With PBE, we obtain for NiMoAl10 [P312] (under biaxial strain of -0.5% in the (0001) plane) a (0001) out-of-plane strain of 0.509 %.
With PBEsol, we obtain for CoNi4Cu5 [P-6m2] (under biaxial strain of +3% in the (0001) plane) a (0001) out-of-plane strain of -1.908 %.
With PBE+D3(BJ), we obtain for Al4Se3S [P3m1] (under biaxial strain of +3% in the (0001) plane) a (0001) out-of-plane strain of -1.705 %.
With PBE, we obtain for TaW2N3 [P-6m2] (-1% biaxial strain in the (0001) plane) a (0001) out-of-plane strain of 0.663 %.